First-principles data

1. Sm2Mo2O7 (I41/a): r2SCAN+U and HSE06 static dielectric constant 27.3
2. NaPt2Se3 (P63mc): DFT-r2SCAN static dielectric constant 14.1
3. rock-salt calcium oxide (Fm-3m): DFT-r2SCAN static dielectric constant 14.0; vs observed: static permittivity = 12 (NaCl type)
4. YInS3 (P21/m): r2SCAN and r2SCAN+rVV10 static dielectric constant 14.9